First-principles data

Q: What does PBEsol on r²SCAN geometries give for interstitial N (1.4 Å outside the electrode's outer plane that the polarization points towards; nearest its centre are N at 0.0 Å, Ti at 2.1 Å and Ti at 2.2 Å) in a stack of orthorhombic Hf0.5Zr0.5O2 between TiN(111) electrodes (remark: atoms' shifts narrowly missed their lab check; one small model of the interface; the stack's own moments are left out)?
A: The Ti 2p ΔBE due to the defect (initial state, single atom, r = 2.1 Å from the defect centre) is 0.16 eV, the defect-induced initial-state Ti 2p binding-energy shift averaged over 2 atoms 2.2 Å from the defect center is 0.20 eV, the Zr 3d ΔBE due to the defect (initial state, single atom, r = 2.2 Å from the defect centre) is -0.23 eV, the Zr 3d ΔBE due to the defect (initial state, single atom, r = 2.3 Å from the defect centre) is 0.23 eV, the initial-state O 1s core-electron binding energy shift (ΔCEBE) induced by the defect on one atom lying 3.0 Å from its centre, the lower in value of 2 classes at that radius is -0.13 eV and the defect-induced initial-state O 1s binding-energy shift for one atom 3.0 Å from the defect center (higher-valued of 2 site types at that distance) is -0.07 eV.